{"formula": "InSe", "case": "sheet", "xc": "LDA", "remark": "without LO-TO splitting", "highest Γ-point phonon frequency [cm⁻¹]": 233}
{"formula": "GaAsP2Se6", "sg": "R3, no. 146", "xc": "rVV10", "remark": "without LO-TO splitting", "highest Γ-point phonon frequency [cm⁻¹]": 424}